Q: What does GGA-PBEsol give for BiLi12Sb3 (space group No. 44)?
A: The mean Sb–neighbor distance (11 nearest neighbors) is 2.881 Å.